When a F interstitial neighboring a Si vacancy in 4H-SiC (Si(k) site, total magnetization 1 μ_B (q = -2) and 0 μ_B (q = -3)) is calculated with HSE06, the generalized coordinate change ΔQ, charge states -2/-3 is 1.17 amu^½ Å and the peak atomic displacement for the -2/-3 charge-state pair is 0.20 Å.
When a Fe interstitial neighboring a substitutional C atom in diamond cubic Si (spin magnetic moments of 3 and 2 μB in charge states +1 and 0, respectively, metastable in charge state 0) is calculated with HISS (remark: the pair isn't bound at some charges), the generalized coordinate change ΔQ, charge states +1/0 is 0.85 amu^½ Å and the peak atomic displacement for the +1/0 charge-state pair is 0.04 Å.
We ran r2SCAN on a H interstitial in 2H-WSe2 (spin magnetic moments of 0 and 1 μB in charge states +1 and 0, respectively) and found that its generalized coordinate change ΔQ, charge states +1/0 is 2.33 amu^½ Å and its peak atomic displacement for the +1/0 charge-state pair is 0.12 Å.
When N substituting for O near the a-Al2O3/a-In3GaZn2O8 interface (site with 1 Al, 1 Ga and 1 In neighbors in amorphous In3GaZn2O8, 0.1 Å away from interface 1) is calculated with HSE06 (remark: one site in one model; the glass itself may hold the carrier; includes a wider rearrangement of the stack; an unsure charge correction; its depth differs with its charge; this method missed its lab check; includes rebonding), the offset ΔQ of the potential energy minima in the configuration coordinate diagram, +3/-1 is 34.6 amu^½ Å.
We ran r2SCAN on a Ga vacancy neighboring As on the Ga site in zinc-blende GaAs (spin magnetic moments of 1 and 0 μB in charge states 0 and -1, respectively) (remark: depends on the cell's size) and found that its generalized coordinate change ΔQ, charge states 0/-1 is 1.86 amu^½ Å and its peak atomic displacement for the 0/-1 charge-state pair is 0.07 Å.
We ran HISS on a N vacancy neighboring P at the Si position in beta-Si3N4 (P63/m, hexagonal) (at the N site with 3 Si neighbors (average distance 1.74 Å), spin moment 1 μB in the -1 charge state and 0 μB in the -2 charge state) (remark: one charge is never the lowest (negative U)) and found that its generalized coordinate change ΔQ, charge states -1/-2 is 2.96 amu^½ Å and its peak atomic displacement for the -1/-2 charge-state pair is 0.39 Å.
We ran DD-r2SCAN on a Zn vacancy neighboring Al at the Zn position in monoclinic ZnGaInO4 (P2/m, monoclinic) (ordered cation arrangement, net magnetization 1 μB (q = +2), 0 μB (q = +1)) (remark: one charge is never the lowest (negative U)) and found that its generalized coordinate change ΔQ, charge states +2/+1 is 3.14 amu^½ Å and its peak atomic displacement for the +2/+1 charge-state pair is 0.28 Å.
We ran DD-r2SCAN on F at the O position in zircon-type ZrSiO4 (spin magnetic moments of 0 and 1 μB in charge states +1 and 0, respectively) (remark: one charge is never the lowest (negative U)) and found that its generalized coordinate change ΔQ, charge states +1/0 is 1.77 amu^½ Å and its peak atomic displacement for the +1/0 charge-state pair is 0.23 Å.
When Y on Zr's site next to interstitial H in HfZrO4 (Pc) (net spin 1 μB at charge -1 and 0 μB at charge -2, in a metastable form at charge -2) is calculated with HSE06 (remark: one charge is never the lowest (negative U)), the generalized coordinate change ΔQ, charge states -1/-2 is 6.24 amu^½ Å and the peak atomic displacement for the -1/-2 charge-state pair is 0.70 Å.
When interstitial H in the near-interface region of the HfO2/In-terminated InAs(001) system (1.8 Å into the InAs from interface 1, the upper cation-terminated (001) face of InAs against HfO2, bonded to 1 O at charge +1, bonded to 1 In at charge -1) is calculated with HSE06 (remark: one site in one model; one charge is only metastable; its depth differs with its charge; this method missed its lab check; includes rebonding), the offset ΔQ of the potential energy minima in the configuration coordinate diagram, +1/-1 is 11.0 amu^½ Å.
We ran HISS on N at the O position in cubic MgO (Fm-3m, cubic) (spin magnetic moments of 2 and 1 μB in charge states +1 and 0, respectively) and found that its generalized coordinate change ΔQ, charge states +1/0 is 1.46 amu^½ Å and its peak atomic displacement for the +1/0 charge-state pair is 0.12 Å.
We ran HISS on Pt at the Ti position in rutile TiO2 (spin magnetic moments of 0 and 1 μB in charge states 0 and -1, respectively) (remark: depends on the cell's size) and found that its generalized coordinate change ΔQ, charge states 0/-1 is 1.25 amu^½ Å and its peak atomic displacement for the 0/-1 charge-state pair is 0.15 Å.
We ran HSE06 on an O monovacancy close to the am-Al2O3/beta-Ga2O3(-201) heterointerface (3.4 Å from interface 1 in a-Al2O3, coordinated by 3 Al) (remark: one site in one model; a lower structure may be missing; this method missed its lab check; includes rebonding) and found that its offset ΔQ of the potential energy minima in the configuration coordinate diagram, +2/0 is 10.0 amu^½ Å.
When Mn on B's site in BN (F-43m) (net spin 1 μB at charge +1 and 2 μB at charge 0, in a metastable form at charge 0) is calculated with HSE06 (remark: a lower electronic state was found), the generalized coordinate change ΔQ, charge states +1/0 is 1.26 amu^½ Å and the peak atomic displacement for the +1/0 charge-state pair is 0.13 Å.
We ran r2SCAN on Ag at the Ga position in zinc-blende GaP (F-43m, cubic) (spin magnetic moments of 2 and 1 μB in charge states 0 and -1, respectively) (remark: the spin is unsure) and found that its generalized coordinate change ΔQ, charge states 0/-1 is 1.56 amu^½ Å and its peak atomic displacement for the 0/-1 charge-state pair is 0.07 Å.
When a F interstitial neighboring Hf at the Si position in alpha-quartz SiO2 (P3221, trigonal) (spin magnetic moments of 1 and 0 μB in charge states 0 and -1, respectively, metastable in charge state -1) is calculated with HISS, the generalized coordinate change ΔQ, charge states 0/-1 is 3.63 amu^½ Å and the peak atomic displacement for the 0/-1 charge-state pair is 0.24 Å.
We ran HISS on a H interstitial neighboring Ba at the Hf position in monoclinic HfO2 (spin magnetic moments of 1 and 0 μB in charge states 0 and -1, respectively, metastable in charge state -1) (remark: one charge is never the lowest (negative U)) and found that its generalized coordinate change ΔQ, charge states 0/-1 is 5.07 amu^½ Å and its peak atomic displacement for the 0/-1 charge-state pair is 0.31 Å.
We ran HISS on P at the S position in zinc-blende ZnS (F-43m, cubic) (spin magnetic moments of 1 and 0 μB in charge states +2 and +1, respectively) (remark: one charge is never the lowest (negative U)) and found that its generalized coordinate change ΔQ, charge states +2/+1 is 4.78 amu^½ Å and its peak atomic displacement for the +2/+1 charge-state pair is 0.47 Å.
We ran HSE06 on an Al self-interstitial in 2H-AlN (spin magnetic moments of 1 and 0 μB in charge states +2 and +1, respectively) (remark: one charge is never the lowest (negative U)) and found that its generalized coordinate change ΔQ, charge states +2/+1 is 4.06 amu^½ Å and its peak atomic displacement for the +2/+1 charge-state pair is 0.53 Å.
We ran DD-r2SCAN on Ru at the Cd position in cubic CdTe (spin magnetic moments of 1 and 2 μB in charge states +1 and 0, respectively, metastable in charge state 0) (remark: a lower electronic state was found) and found that its generalized coordinate change ΔQ, charge states +1/0 is 8.28 amu^½ Å and its peak atomic displacement for the +1/0 charge-state pair is 0.23 Å.
When O on N's site next to interstitial H in wurtzite GaN (P63mc) (net spin 1 μB at charge +1 and 0 μB at charge 0, in a metastable form at charge +1) is calculated with DD-r2SCAN (remark: one charge is never the lowest (negative U); the pair isn't bound at some charges), the generalized coordinate change ΔQ, charge states +1/0 is 2.25 amu^½ Å and the peak atomic displacement for the +1/0 charge-state pair is 0.37 Å.
We ran r2SCAN on a H interstitial neighboring C at the O position in alpha-Al2O3 (R-3c, rhombohedral) (spin magnetic moments of 0 and 1 μB in charge states +1 and 0, respectively) and found that its generalized coordinate change ΔQ, charge states +1/0 is 3.55 amu^½ Å and its peak atomic displacement for the +1/0 charge-state pair is 0.64 Å.
When B at the Be position in wurtzite BeO (P63mc, hexagonal) (spin magnetic moments of 0 and 1 μB in charge states -3 and -4, respectively, metastable in charge state -3) is calculated with r2SCAN (remark: the same atoms are lower as another defect; an unsure charge correction), the generalized coordinate change ΔQ, charge states -3/-4 is 2.04 amu^½ Å and the peak atomic displacement for the -3/-4 charge-state pair is 0.48 Å.
We ran HSE06 on an In vacancy near the interface of In0.5Ga0.5As strained in-plane to the InP(001) lattice (5.1 Å from the interface 1 plane, in In0.5Ga0.5As, coordinated to 4 As) (remark: one site in one model; the defect moves or rebonds away from this site; not converged with the cell's size; this method missed its lab check; includes rebonding) and found that its offset ΔQ of the potential energy minima in the configuration coordinate diagram, +3/+1 is 34.5 amu^½ Å.
When S on O's site next to a vacancy of O in wurtzite ZnO (P63mc) (net spin 1 μB at charge +1 and 0 μB at charge 0) is calculated with HSE06 (remark: one charge is never the lowest (negative U)), the generalized coordinate change ΔQ, charge states +1/0 is 5.17 amu^½ Å and the peak atomic displacement for the +1/0 charge-state pair is 0.35 Å.
When Bi at the Y position in bixbyite Y2O3 (at the Y site with 6 O neighbors (average distance 2.28 Å), spin moment 0 μB in the 0 charge state and 1 μB in the -1 charge state) is calculated with HISS (remark: one charge is never the lowest (negative U)), the generalized coordinate change ΔQ, charge states 0/-1 is 4.79 amu^½ Å and the peak atomic displacement for the 0/-1 charge-state pair is 0.30 Å.
We ran HSE06 on an H interstitial near where HfO2 meets the (0001) face of GaN (a-HfO2 on Ga-face GaN(0001), interface 1, 1.3 Å into the a-HfO2, 1 O neighbours for q = +1, 2 Hf for q = -1) (remark: one site in one model; a metastable level; includes a wider rearrangement of the stack; the H stays a proton, with its electrons on the stack's own atoms; not converged with the cell's size; this method missed its lab check; includes rebonding) and found that its offset ΔQ of the potential energy minima in the configuration coordinate diagram, 0/-1 is 40.7 amu^½ Å.
We ran DD-r2SCAN on Ti at the Si position in sinoite (Si2N2O) (spin magnetic moments of 2 and 1 μB in charge states -2 and -3, respectively, metastable in charge state -2) (remark: one charge is never the lowest (negative U)) and found that its generalized coordinate change ΔQ, charge states -2/-3 is 1.69 amu^½ Å and its peak atomic displacement for the -2/-3 charge-state pair is 0.25 Å.
We ran HSE06 on Te at the O position in bixbyite In2O3 (Ia-3, cubic) (spin magnetic moments of 0 and 1 μB in charge states +4 and +3, respectively) (remark: it has rearranged away from the named sites; one charge is never the lowest (negative U)) and found that its generalized coordinate change ΔQ, charge states +4/+3 is 4.68 amu^½ Å and its peak atomic displacement for the +4/+3 charge-state pair is 0.31 Å.
When Sr on Ga's site in β-Ga2O3 (C2/m) (on the Ga site with 6 O neighbours at a mean 2.00 Å, net spin 2 μB at charge +1 and 1 μB at charge 0, in a metastable form at charge 0) is calculated with r2SCAN (remark: the same atoms are lower as another defect; one charge would lose its carrier to a band), the generalized coordinate change ΔQ, charge states +1/0 is 2.11 amu^½ Å and the peak atomic displacement for the +1/0 charge-state pair is 0.17 Å.
When interstitial O near the interface of orthorhombic Hf0.5Zr0.5O2(100) on amorphous SiO2 (4.8 Å into the amorphous SiO2 from interface 1, bonded to 2 Si at charge 0, bonded to 2 Si at charge -2) is calculated with HSE06 (remark: one site in one model; the defect moves or rebonds away from this site; its depth differs with its charge; this method missed its lab check; includes rebonding), the offset ΔQ of the potential energy minima in the configuration coordinate diagram, 0/-2 is 20.1 amu^½ Å.